Computed values

compound  symmetry  theory  result
Be2PN3  Cmc21  HSE06  calculated band gap 6.34 eV
Mg1 O10 V4  P21/m  HSE06  calculated direct band gap 2.16 eV